Computed values

## SrB2PtO6 in R-3, In substituting for B, 1 in 8
HSE06 hybrid DFT results
cell length a: 4.918 Å
c: 16.98 Å
average bond length at the dopant site (3 nearest neighbors): 2.022 Å
per-atom volume change ΔV/V_0: 3.463 %

## Cu3Au-type VIr₃, As-on-Ir substitution, 1-in-24 replacement
r2SCAN meta-GGA results
cell length a: 3.814 Å
average bond length at the dopant site (12 nearest neighbors): 2.737 Å
per-atom volume change ΔV/V_0: 0.326 %